When SnSSe (P6_3mc) (+0.75% equibiaxial strain in (0001)) is calculated with PBE+D3(BJ), the lattice constant a is 3.779 Å, the lattice constant c is 11.85 Å, the density is 5.208 g/cm³, the mean distance to the nearest neighbour is 2.651 Å, the shortest distance from S to its first shell of neighbours is 2.624 Å and the longest distance from S to its first shell of neighbours is 2.624 Å.